First-principles data

compound, case, theory, remark, result
O interstitial near the amorphous Al₂O₃/amorphous InGa₃Zn₂O₈ interface, "1.2 Å into the amorphous Al2O3 from interface 2, bonded to 1 Ga + 1 O + 1 Zn at charge +2, bonded to 2 Al + 1 Zn at charge -2", HISS, one site in one model; a metastable level in HSE06; the glass itself may hold the carrier; not converged with the cell's size; the same calculation in HSE06 missed its lab check, (0/-1) charge transition level above the VBM of amorphous InGa₃Zn₂O₈ 3.27 eV
V_O–N complex near the a-HfO₂/a-InGa₃Zn₂O₈ interface, 2.5 Å into the a-InGa₃Zn₂O₈ from interface 1, HISS, one site in one model; a metastable level in HSE06; includes a wider rearrangement of the stack; the same calculation in HSE06 missed its lab check, (+2/+1) charge transition level above the VBM of amorphous InGa₃Zn₂O₈ 2.67 eV